DFT results

At the r2SCAN+rVV10 level, the short-circuited W(110)/Pca2_1-Hf0.5Zr0.5O2(001)/W(110) heterostructure (8 cation planes thick, ordered alloy, bcc W strained to fit the film, abrupt single-domain model, polarization counted from cubic fluorite, with Pt in place of the metal of the electrode's first plane at its top interface, polarized toward the top interface, at the interface that the polarization points toward) (remark: not checked against measurements; an electrode reconstructed; the film reconstructed here) shows an areal density of Zr(film)–Pt(electrode) contacts of 11.4 per nm², a shortest contact distance between film Zr and electrode Pt atoms of 2.77 Å and an average Zr(film)–Pt(electrode) contact distance of 3.09 Å.